DFT results

SrGe2P2 (No. 166), nanosheet, 2 layers | hybrid DFT (HSE06) | computed E_gap: 0.32 eV